r2SCAN+rVV10 predicts that a free-standing (001) slab of polar orthorhombic (Pca21) HfO2 with 6 cation layers (polar axis c, 1×2 cell, with 2 × (OH⁻ added on the positive face and H⁺ added on the negative face), doped with 2 Nd for Hf and 1 O vacancy per 52 Å² cell, dopants in the middle layers) (remark: not checked against measurements; the doped film is only metastable) has a solution energy (taking up hexagonal Nd2O3 and giving off monoclinic HfO2) of 0.033 eV per Nd.